{"formula": "amorphous mixed oxide of indium, gallium and zinc in the atomic proportions 10:1:1", "case": "In atom (bonded to 5 O; 3.64 Å from the defect) at an O vacancy (charge +2; the missing O was bonded to 2 In and 1 Zn; nearest metals Zn at 1.9 Å, In at 2.2 Å, In at 2.3 Å, In at 3.2 Å and In at 3.5 Å)", "xc": "LAK on r²SCAN geometries", "remark": "such values missed their lab check, which had only other elements; a learned potential made the glass", "¹¹⁵In NQCC (C_Q) [MHz]": -151}
{"formula": "ordered GeSe0.25S0.75", "sg": "P-1", "case": "Mo replacing Ge (Mo_Ge), ordered alloy, Wyckoff site 2i with 3 S neighbors at an average distance of 2.44 Å, chemical potentials of the pure elements", "xc": "rev-vdW-DF2 with HSE06 band edges", "remark": "not checked against measurements", "formation energy for EF in the middle of the band gap [eV]": 1.49, "ground-state defect charge for EF − EV = Eg/2 [e]": 0.00}
{"formula": "surface reaction IrF2(ads) + H(ads) → IrF(ads) + HF(ads) on Ir(100)", "xc": "RPBE//rev-vdW-DF2", "remark": "this method puts whole depositions too far uphill", "reaction energy relative to isolated adsorbed species, without coadsorbate interactions [eV]": -0.40}
{"formula": "BaTiO3", "sg": "P4mm", "case": "tetragonal perovskite, (010)[101] shear, other stresses relaxed", "xc": "RPBE", "remark": "in r2SCAN the structure is unstable, or nearly so, even before it's strained; the structure may change to another form before the highest stress", "Cauchy shear stress τ under 17.5% shear deformation [GPa]": 5.43, "Cauchy shear stress τ under 21% shear deformation [GPa]": 6.09, "Cauchy shear stress τ under 24.5% shear deformation [GPa]": 6.66, "Cauchy shear stress τ under 28% shear deformation [GPa]": 7.15, "Cauchy shear stress τ under 31.5% shear deformation [GPa]": 7.50, "Cauchy shear stress τ under 35% shear deformation [GPa]": 7.69}
{"formula": "LaF3(0001)", "case": "ligand transfer F* + GaCl3 → Cl* + GaFCl2, which hands Cl to a top La atom (originally bonded to 9 F), 1.33 nm² cell", "xc": "transition-state theory on rev-vdW-DF2//r²SCAN+rVV10", "remark": "r2SCAN+rVV10 missed its lab check on barriers; a higher saddle may lie on the way; a lower path may exist; the products lie above the transition state", "log10 of the rate in s⁻¹ at which a free site reacts over the barrier with the gas at 1 Torr, 350 °C": 2.2, "log10 k_ads→TS (s⁻¹) at 150 °C, adsorbed state as reactant": -1.0, "log10 k_ads→TS (s⁻¹) at 250 °C, adsorbed state as reactant": 1.5, "log10 k_ads→TS (s⁻¹) at 350 °C, adsorbed state as reactant": 3.2}
{"formula": "wet-etch step in which aqueous HF2⁻ breaks the Al-O bond of the Al2O3 cluster model AlF2(H2O)-OAl(OH)2(H2O)", "case": "3 additional explicit waters, etchant concentration 1 mol/L, via initial coordination of the entering group to the metal", "xc": "PBE0-D3(BJ)/SMD//B3LYP-D4", "remark": "this method missed its lab check; the change with temperature is unreliable; the metal has fewer neighbors than in many solids, so may react far more easily than its film; the metal may hold too few waters; ωB97M-V's barriers on metals are below measured ones; forms with a further bridge, which can be much lower, were left out", "log10 of the Eyring rate constant per bond (s⁻¹) at 80 °C and 1 M etchant": 8.0}
{"formula": "amorphous In-Ga-Zn oxide (In:Ga:Zn = 1:3:6)", "case": "O atom (bonded to 1 Ga and 3 Zn; 2.76 Å from the defect) at an O vacancy holding two H (charge 0; as two H on metals; the missing O was bonded to 1 Ga and 3 Zn; nearest metals Ga at 1.6 Å, Zn at 2.1 Å, Zn at 2.2 Å, Zn at 2.7 Å and Zn at 3.4 Å)", "xc": "LAK on r²SCAN geometries", "remark": "such values missed their lab check; a learned potential made the glass", "¹⁷O NMR quadrupolar coupling parameter C_Q [MHz]": 2.53}
{"formula": "interstitial H in amorphous InGaZnO4 (cooled at 3 K/ps)", "case": "168-atom sample no. 2", "xc": "HSE06 + transition-state theory with r²SCAN prefactors", "remark": "a learned potential made the glass; the activation energy is too high, to judge by measurements", "log10 D0 (cm²/s), q = +1, 100–400 °C": -1.3}
{"formula": "TiN", "sg": "Fm-3m", "case": "(221) surface, unreconstructed, vicinal to Ti-ended (111), lowest-energy edge termination in PBEsol at midway chemical potentials, whose least coordinated atom is Ti with 3 neighbours, with 0.67 more N atoms per period than the crystal and its terraces would have", "xc": "r²SCAN+rVV10 on rescaled PBEsol geometries", "remark": "not checked against measurements; run without spin, though a magnetic state lies lower", "work function Φ [eV]": 4.26, "expt.": "TiN (Fm-3m): work function = 3.75 eV"}
{"formula": "amorphous mixed oxide of indium, gallium and zinc in the atomic proportions 2:1:1", "case": "In atom (bonded to 5 O; 3.36 Å from the defect) at interstitial H (charge -1; as a hydroxyl; nearest metals Zn at 2.4 Å, Zn at 2.4 Å, Ga at 2.8 Å, In at 2.9 Å and Ga at 3.0 Å)", "xc": "HSE06 on r²SCAN geometries", "remark": "such values missed their lab check, which had only other elements; a learned potential made the glass; it may ionize in a larger cell; metals trap two of the electrons, and in HSE06 such forms are almost never as stable as charge +1", "¹¹⁵In NQCC (C_Q) [MHz]": 156}
{"formula": "SiO2 layer on the (001) surface of silicon", "case": "O atom (bonded to 2 Si at 1.60 to 1.66 Å with an angle of 138°; 1.6 Å from the defect's centre; 0.8 Å into the Si from the interface) at a Si dangling bond (backed by two Si and one O) (charge +1; 1.7 Å into the Si from the interface) in a stack", "xc": "HSE06 ΔSCF", "remark": "atoms' shifts narrowly missed their lab check; one small model of the interface; includes this model's interface dipole", "O 1s binding energy shift relative to the average inside the defect-free amorphous SiO2 [eV]": -0.56}
{"formula": "hexagonal La2O3", "sg": "P-3m1", "case": "N on O's site, net spin 0 μB at charge +1 and 1 μB at charge 0, in a metastable form at charge 0", "xc": "DFT-r2SCAN", "remark": "one charge is never the lowest (negative U); the host also self-traps holes; such barriers missed their lab check, and real ones can be far lower", "classical thermal barrier for hole capture from the 1D configuration-coordinate model, starting charge state 0 [eV]": 2.22}